Calculated properties

compound & system & method & E$_{strain}$ [meV/atom] & mean in-plane stress σ$_∥$ (positive = tensile) [GPa] \\
\hline
alpha-wolfram & under biaxial strain of -0.75% in the (110) plane & EAM (force field) & 3.209 & -4.516 \\